First-principles data

Compound; Case; Method; Remark; Result
In-site W with added H close to the a-HfO₂/a-In₃GaZn₂O₈ interface; d_int = 1.3 Å (in a-In₃GaZn₂O₈, from interface #1); HSE06; "one site in one model; includes a wider rearrangement of the stack; not checked against measurements"; "H binding energy at fixed charge state q = +2 (free-atom reference, positive = bound) 2.20 eV; H binding energy at fixed charge state q = +1 (free-atom reference, positive = bound) 2.17 eV"
InAs (F-43m) with Sn on 1.56% of the In sites (2.8×10²⁰ cm⁻³); periodic array of neutral dopants, at the undoped r2SCAN+rVV10 lattice, no spin-orbit coupling; LAK on r2SCAN geometries; the same calculation in HSE06 missed its lab check; calculated bandgap shift upon doping, measured between the host-like band edges -0.038 eV
4H-SiC(0001), with one H on each top Si atom; etch step (*C)3SiH + CF3(g) → (*C)3Si• + CHF3(g) (CF3• taking H), 0.98 nm² cell; r2SCAN+rVV10; "on the hexagonally stacked one of this polytype's two terraces; charges from the smooth valence density"; "AIM atomic charge of the reacting Si at the TS geometry 2.60 e; AIM atomic charge of the reacting H at the TS geometry -0.47 e; AIM atomic charge of the reacting C at the TS geometry 1.91 e"
intact Ge–Ge bond close to the GeO₂/Ge(001) interface; 1.1 Å into the Ge from interface 1, at a site bonded to 3 Ge + 1 O; TASK; "one site in one model; shallow levels aren't counted"; charge state stable for all Fermi levels in the Ge band gap 0.00 e
Ge-doped 3C-SiC (F-43m, 7.6×10²⁰ cm⁻³, 1.56% of C sites substituted); periodically doped with neutral impurities, r2SCAN cell parameters from before doping, excluding SOC; HSE06 on r2SCAN geometries; "not checked against measurements; the valence band edge is ill-defined"; "calculated in-gap impurity band centroid above the valence band edge 0.41 eV; calculated lower edge of the in-gap impurity band relative to the VBM 0.33 eV; calculated E_max(in-gap impurity band) − E_v 0.51 eV; fractional occupation of the impurity band in the band gap 100 %; percentage germanium character of the dopant-induced band in the gap 24 %; fraction of the in-gap impurity band localized on the nearest neighbors of Ge 17 %"
Ba-alloyed RP Sr₃Ti₂O₇ (1 Sr → Ba per 2 f.u.); stress-free, space group Cmmm, the ideal Ruddlesden-Popper cell's axes a ≤ b, single domain at 0 K and fixed strain; LDA; the same calculation in r2SCAN+rVV10 missed its lab check; "smallest principal component of the static permittivity tensor 27.4; principal static dielectric constant ε_2 (ε_1 ≤ ε_2 ≤ ε_3) 131; largest eigenvalue of the static dielectric tensor 135"
amorphous InZnO_x (In/Zn = 1/2); "O atom (neighbours Zn at 1.89 Å (which has 3 O), Zn at 1.99 Å (3 O), Zn at 2.03 Å (4 O), Zn at 2.31 Å (5 O), In at 2.64 Å (6 O); 2.53 Å from the defect) at an O vacancy (charge +1; the missing O was bonded to 3 Zn; nearest metals Zn at 1.7 Å, Zn at 1.8 Å, Zn at 2.1 Å, Zn at 2.9 Å and Zn at 3.2 Å)"; LAK on r2SCAN geometries; "not checked against measurements; a learned potential made the glass; it may ionize in a larger cell; this form is never the stable one in HSE06"; "contact hyperfine parameter for O-17 -41.0 MHz; smallest-magnitude principal value of the ¹⁷O hyperfine tensor -29.9 MHz; ¹⁷O hyperfine principal value (intermediate in magnitude) -30.0 MHz; ¹⁷O hyperfine coupling A_zz (largest-magnitude principal value) -63.0 MHz"
Si(100)-(2×1), with one Cl on each dimer atom; "O atom (in H2O, which has no bond to the surface; bonded to 2 H; donating an H bond to Cl) of reacted H2O2 (split into H2O (with no bond to the surface) and O (on Si)), coverage 0.85 per nm²"; PBEsol ΔSCF on r2SCAN+rVV10 geometries; "not checked against measurements; other products may be lower"; ΔBE(O 1s) vs. O bonded to H and O in H₂O₂(g) -2.99 eV